transition-state theory on r2SCAN+rVV10 run on amorphous TiO2 with 4.1×10¹⁴ OH/cm², reaction Ru(acac)3 → Ru(acac)2* + acac* (Ru(acac)3 = tris(acetylacetonato)ruthenium), 1.46 nm² surface unit cell, gas-phase pressure of 10 Pa (remark: this method missed its lab check on sticking probabilities; a lower, reacted state exists; one patch of a glass that a learned potential made; with estimated vibrations) finished: lg(A/s⁻¹) for the forward reaction of the adsorbed reactant, T = 250 °C = 12.3, log10(k/s⁻¹) from the adsorbed state at 250 °C = -1.5